Computed values

Task: estimate the RPBE result for diffusion of Cr along the fcc Au Σ5 (310)[001] symmetric tilt GB (remark: the same calculation in r2SCAN missed its lab check).
Answer: energy difference between substitutional Cr and the most stable state of Cr there 0.00 eV and energy of the Cr_Au–V_Au pair relative to the most stable Cr state there 0.15 eV